Calculated properties

MnIr₅ (P2/m), (100) facet, terminated by half a layer of Mn, with Ir beneath
functional: DFT (r2SCAN)
work function: 4.89 eV

MgHgTe₂ (I4̄2d), F incorporated on the Te sublattice
functional: hybrid DFT (HSE06)
(+/-) charge transition level above the VBM: 1.34 eV
(+/-) charge transition level below the CBM: 0.29 eV

SrCa₄O₅ (C2/m), (312̄) facet, SrCa₄O₅-terminated, with SrCa₄O₅ beneath
functional: DFT (r2SCAN)
height of occupied surface states above the valence-band maximum (VBM): 0.14 eV
depth of empty surface states below the conduction band minimum: 0.60 eV
directionally averaged tensile surface stress: 2.0 N/m

Co0.233Fe0.767Al (Pm-3m), random alloy
functional: DFT (r2SCAN)
heat of mixing: 15.8 meV atom⁻¹
alloy interaction parameter: 0.177 eV per shared site
volumetric mass density: 5.73 g/cm^3
excess volume relative to Vegard's law: -1.7 %

Hf₂Ag (I4/mmm), dilute solid solution of tungsten
functional: DFT (r2SCAN)
remark: it replaces Ag
solution enthalpy at the solid solubility limit: 1.20 eV
volume change: -4.1 Å³ per solute atom

rutile GeO2 (P42/mnm), vacancy of Ge next to a vacancy of O
functional: DFT (r2SCAN)
remark: v_Ge–v_O can rearrange into a lower defect; v_Ge(-4) may not be converged; v_Ge can rearrange into a lower defect
binding energy Eb for V_Ge (q = -4) + V_O (q = +2) → (V_Ge–V_O) (q = -2) (isolated defects minus complex): 4.51 eV

Ba₂SrCaSe₄ (P2/m), (101̄) facet, BaCaSe₂-terminated, with Se beneath and, on the other side, Se-terminated, with BaSr beneath
functional: r2SCAN+rVV10
surface energy averaged over both terminations: 0.47 J m⁻²
average tensile surface stress (τ11 + τ22)/2: 0.8 N/m

Ru₇IrO₁₆ (Immm), (010) facet, terminated by 4 O, with Ru₇IrO₈ beneath
functional: DFT (r2SCAN)
work function: 5.66 eV

Be₂TeS (I4̄2d), Li incorporated on the Be sublattice
functional: r2SCAN with HSE06 band edges
remark: further charges may be stable
number of unpaired electrons in the 0 charge state: 1
number of unpaired electrons in the -1 charge state: 0.00

antifluorite K₂PtCl₆ (Fm3̄m), Sr incorporated on the K sublattice
functional: r2SCAN+rVV10 with HSE06 band edges
remark: further charges may be stable
300 K emission peak width (FWHM) for capture of a VBM hole by the 0 charge state: 0.55 eV

BaIrF₆ (R3̄), (145̄0) facet, terminated by F (out of BaIrF₂), with half a layer of F, half a layer of F, BaIrF (out of BaIrF₂) and 2 F beneath, from the bulk band edges
functional: DFT (r2SCAN)
ionization energy: 6.81 eV

Ca₂Mg₂As₃ (C2/m), (010) facet, Ca₂Mg₂As₃-terminated, with Ca₂Mg₂As₃ beneath, from the bulk band edges
functional: DFT (r2SCAN)
electron affinity (EA): 3.33 eV

Mg₂ZnN₂ (I4/mmm), Zn-on-N antisite defect
functional: r2SCAN with HSE06 band edges
remark: further charges may be stable
number of unpaired electrons in the +3 charge state: 0.00
number of unpaired electrons in the +2 charge state: 1
number of unpaired electrons in the +1 charge state: 0.00

AlOCl (Pmmn), (001) facet, Cl-terminated, with Al beneath, from the bulk band edges
functional: hybrid DFT (HSE06)
ionization energy: 8.84 eV

CrGa4 (Im-3m), (100) surface, ending in half a plane of Cr over 4 Ga
functional: DFT (r2SCAN)
work function: 3.27 eV

Cs2KRh(CN)6 (P21/c), (010) surface, ending in N over CN and C
functional: DFT (r2SCAN)
height of occupied surface states above the valence-band maximum (VBM): 0.53 eV
directionally averaged tensile surface stress: -0.1 N/m

Fe8Pt (I4/mmm), (310) surface, ending in 3 Fe over Fe2Pt
functional: DFT (r2SCAN)
work function: 4.08 eV

YWN₃ (P2₁/m), Mg incorporated on the Y sublattice
functional: r2SCAN with HSE06 band edges
number of unpaired electrons in the +3 charge state: 2
number of unpaired electrons in the -1 charge state: 0.00

BaBi₂O₆ (P3̄1m), Co incorporated on the Bi sublattice
functional: r2SCAN with HSE06 band edges
remark: further charges may be stable
(+/0) charge transition level above the VBM: 1.16 eV
(+/0) charge transition level below the CBM: 1.65 eV
(0/-) charge transition level above the VBM: 2.14 eV
(0/-) charge transition level below the CBM: 0.68 eV

Ag₆Mo₁₀O₃₃ (P1̄), Sr incorporated on the Ag sublattice, on the 2i (0.16, 0.48, 0.21) site
functional: hybrid DFT (HSE06)
remark: further charges may be stable
(+/0) charge transition level above the VBM: 2.65 eV
(+/0) charge transition level below the CBM: 0.47 eV

CrB-type ZrAl (Cmcm), (010) facet, Zr-terminated, with Al beneath
functional: DFT (r2SCAN)
γ_surf: 1.91 J m⁻²

PbTe₂ (Pa3̄), (110) facet, terminated by PbTe₂ (out of Pb₂Te₂), with Te beneath, from the bulk band edges
functional: hybrid DFT (HSE06)
electron affinity (EA): 3.70 eV

InGaZnO₄ (P2/m), vacancy–Li defect pair (V_Ga–Li_Zn), alloy in an ordered configuration
functional: PBE0
remark: Li_Zn–v_Ga(-3) can rearrange into a lower defect; Li_Zn–v_Ga(-4) can rearrange into a lower defect; Li_Zn–v_Ga(-4) may not be converged; Li_Zn–v_Ga can rearrange into a lower defect
(3-/4-) charge transition level above the VBM: 2.82 eV

Ba₆Sc₂Al₄O₁₅ (P2/c), Mg incorporated on the Al sublattice, Wyckoff position 4g (0.25, 0.25, 0.05), chemical potential limit giving the lowest defect formation energy
functional: r2SCAN with HSE06 band edges
remark: further charges may be stable
formation energy in the +1 charge state with the Fermi level at the valence band maximum: 1.59 eV
formation energy in the 0 charge state with the Fermi level at the valence band maximum: 1.08 eV
formation energy in the -1 charge state with the Fermi level at the valence band maximum: 2.24 eV

TiIr (P4/mmm), (100) facet, Ir-terminated, with Ti beneath
functional: DFT (r2SCAN)
work function: 4.47 eV

BaCa(CO₃)₂ (P2₁/m), (101̄) facet, O-terminated, with BaCO beneath, from the bulk band edges
functional: hybrid DFT (HSE06)
electron affinity (EA): -0.02 eV

MnCoP (Pnma), (210) facet, P-terminated, with Mn beneath
functional: DFT (r2SCAN)
directionally averaged tensile surface stress: 1.5 N/m

Cu₂SiSe₃ (Cc), Si self-interstitial
functional: r2SCAN with HSE06 band edges
remark: further charges may be stable
full width at half maximum of the emission band at 300 K for electron capture at charge +2: 0.29 eV

YNiSb₀.₇₄₃Bi₀.₂₅₇ (F4̄3m), random mixed crystal
functional: DFT (r2SCAN)
heat of mixing: 0.9 meV atom⁻¹
alloy interaction parameter: 0.014 eV per shared site
volumetric mass density: 7.53 g/cm^3
excess volume relative to Vegard's law: 0.0 %

Ba₂CrO₅ (C2/m), (201̄) facet, terminated by 2 O, with Cr beneath, from the bulk band edges
functional: hybrid DFT (HSE06)
ionization energy: 5.46 eV

AgZnGaS3 (Cm), Cr on Zn's site
functional: r2SCAN with HSE06 band edges
(+/0) charge transition level above the VBM: 0.56 eV
(+/0) charge transition level below the CBM: 1.37 eV
(0/-) charge transition level above the VBM: 1.75 eV
(0/-) charge transition level below the CBM: 0.19 eV

bixbyite Y₂O₃, vacancy–Ca defect pair (V_Y–Ca_Y)
functional: PBE0
remark: Ca_Y–v_Y(+2) can rearrange into a lower defect; the host may rearrange around Ca_Y–v_Y(+2); the host may rearrange around Ca_Y–v_Y(+1)
(2+/+) charge transition level above the VBM: 0.71 eV